{"compound": "Al₈P₅As₃", "space_group": "Pm", "method": "r²SCAN", "remark": "doubtful", "electron effective mass [m_e]": 0.31}
{"compound": "LiAgC₂N₂", "space_group": "R3̄m", "method": "r²SCAN", "electron effective mass [m_e]": 0.49}
{"compound": "Mg₂Hg₃SeSTe₃", "space_group": "C222₁", "method": "PBEsol+U", "remark": "doubtful: the gap is so narrow that the bands may be inverted", "electron effective mass [m_e]": 0.04}
{"compound": "demicheleite-(I) (BiSI)", "method": "PBEsol+D3(BJ)", "electron effective mass [m_e]": 0.30}
{"compound": "C₁₄H₁₄N₄O₆", "space_group": "P1̄", "system": "under an applied pressure of 3 GPa", "method": "LDA", "remark": "doubtful", "electron effective mass [m_e]": 2.92}
{"compound": "Cd₈Mg₂SeSTe₈", "space_group": "P1", "system": "under an applied pressure of 3 GPa", "method": "PBEsol", "electron effective mass [m_e]": 0.10}
{"compound": "GeBr₄", "space_group": "I4̄2m", "system": "under an applied pressure of 6 GPa", "method": "rVV10", "electron effective mass [m_e]": 0.58}
{"compound": "C₇H₆N₄O", "space_group": "P1̄", "method": "rVV10", "remark": "doubtful", "electron effective mass [m_e]": 5.49}
{"compound": "Ba₃GeS₄", "space_group": "P4/mmm", "system": "using the Ba₃SnS₄ cell parameters", "method": "LDA", "electron effective mass [m_e]": 0.27}
{"compound": "strontium tantalum hydride (SrTaH₇)", "space_group": "P2₁/m", "method": "r²SCAN", "remark": "doubtful", "electron effective mass [m_e]": 1.94}
{"compound": "tin titanium oxide (Sn₂TiO₄)", "space_group": "P4₂/mbc", "system": "+3% uniaxial deformation along [110]", "method": "r²SCAN", "electron effective mass [m_e]": 1.26}
{"compound": "WAlO4", "space_group": "C2/m", "system": "+3% biaxial strain in the (100) plane, other dimensions held", "method": "r²SCAN-L", "remark": "doubtful", "electron effective mass [m_e]": 2.34}
{"compound": "15R-SiC", "space_group": "R3m", "system": "+1.6% uniaxial strain along [1-100], other dimensions held", "experiment": "unstrained SiC (15R, R3m): electron mass 1 m_e", "method": "LDA", "electron effective mass [m_e]": 0.35}
{"compound": "C₃Se₂", "space_group": "Cmce", "method": "TASK", "electron effective mass [m_e]": 1.14}
{"compound": "Sr₂CdZnO₂S₂", "space_group": "P3m1", "method": "PBEsol", "electron effective mass [m_e]": 0.24}
{"compound": "Ba2SrCaTe4", "space_group": "P2/m", "method": "N12", "remark": "doubtful", "electron effective mass [m_e]": 0.36}
{"compound": "lanthanum indium sulfide (LaInS₂)", "space_group": "R3̄m", "method": "r²SCAN", "remark": "doubtful", "electron effective mass [m_e]": 1.72}
{"compound": "RbYbBr3", "space_group": "Pm-3m", "method": "PBEsol", "electron effective mass [m_e]": 0.33}
{"compound": "Cs4Au2AsP", "space_group": "Amm2", "system": "-2.4% uniaxial strain along [100], other dimensions held", "method": "PBEsol", "electron effective mass [m_e]": 0.35}
{"compound": "magnesium potassium tin sulfide (MgK₂SnS₄)", "space_group": "P4̄2m", "method": "HSE06", "electron effective mass [m_e]": 0.35}
{"compound": "GeSb₂Te₄", "system": "two-dimensional (2D) nanosheet, -2% uniaxial strain along the shortest lattice vector", "method": "r²SCAN", "remark": "doubtful: the k-points may have missed a band edge, or a crossing of bands", "electron effective mass [m_e]": 2.12}
{"compound": "cesium indium bismuth iodide (Cs₂InBiI₆)", "space_group": "R3", "method": "mBEEF", "electron effective mass [m_e]": 0.12}
{"compound": "sodium copper vanadium sulfide (NaCu₂VS₄)", "space_group": "P4̄2m", "system": "-1.2% uniaxial deformation along [110]", "method": "PBEsol", "electron effective mass [m_e]": 2.76}
{"compound": "potassium sodium vanadium oxide (KNa₂VO₄)", "space_group": "I4̄2m", "method": "HSE06", "electron effective mass [m_e]": 1.92}